First-principles data

We ran r2SCAN meta-GGA on Ba7Cu3H17 in P31c and found that its volume per atom is 17 Å^3/atom.
We ran r2SCAN+rVV10 on monoclinic Fe2NbTe3 in P2_1/m and found that its volume per atom is 24 Å^3/atom.
When triclinic C16H14O5 in P-1 is calculated with r2SCAN+rVV10, the volume per atom is 9 Å^3/atom.
We ran r2SCAN meta-GGA on LaNi4Al8 in I4/mmm and found that its volume per atom is 15 Å^3/atom.